Simulation summary

Q: What does r²SCAN give for Sn₆Ta₆Hf (space group P6/mmm)?
A: The interband ε2 (0.5 eV) is 40, the interband ε2 (0.75 eV) is 45, the interband ε2 (1 eV) is 38, the interband ε2 (1.25 eV) is 28, the interband ε2 (1.5 eV) is 30 and the interband ε2 (2 eV) is 20.

Task: estimate the r²SCAN result for Mg₂Sc₆CS (space group Fm-3m).
Answer: interband ε2 (3 eV) 9.5 and interband ε2 (5 eV) 7.3

Q: What does r²SCAN give for Hg₃FrF₉ (space group P6/mmm)?
A: The interband ε2 (0.5 eV) is 7.5, the interband ε2 (0.75 eV) is 3.7, the interband ε2 (1 eV) is 1.5, the interband ε2 (1.25 eV) is 0.76, the interband ε2 (1.5 eV) is 0.22 and the interband ε2 (2 eV) is 0.10.

Task: estimate the r²SCAN result for AlGa₂RhSc₃Ge₂ (space group Amm2).
Answer: interband ε2 (0.5 eV) 24, interband ε2 (0.75 eV) 8.8, interband ε2 (1 eV) 17, interband ε2 (1.25 eV) 21, interband ε2 (1.5 eV) 20 and interband ε2 (2 eV) 20

Q: What does r²SCAN give for In₂Au₉Ba (space group R-3m)?
A: The interband ε2 (0.5 eV) is 117, the interband ε2 (0.75 eV) is 60, the interband ε2 (1 eV) is 39, the interband ε2 (1.25 eV) is 31, the interband ε2 (1.5 eV) is 19 and the interband ε2 (2 eV) is 15.

Q: What does r²SCAN give for ZnNi₂MnN (space group P4/mmm)?
A: The interband ε2 (0.5 eV) is 46, the interband ε2 (0.75 eV) is 27, the interband ε2 (1 eV) is 19, the interband ε2 (1.25 eV) is 18, the interband ε2 (1.5 eV) is 18 and the interband ε2 (2 eV) is 13.

Task: estimate the r²SCAN result for ZnYSi (space group P6₃/mmc).
Answer: interband ε2 (3 eV) 12 and interband ε2 (5 eV) 10

Task: estimate the r²SCAN result for SnSc₄SbO (space group Cmcm).
Answer: interband ε2 (0.5 eV) 55, interband ε2 (0.75 eV) 26, interband ε2 (1 eV) 13, interband ε2 (1.25 eV) 13, interband ε2 (1.5 eV) 12 and interband ε2 (2 eV) 11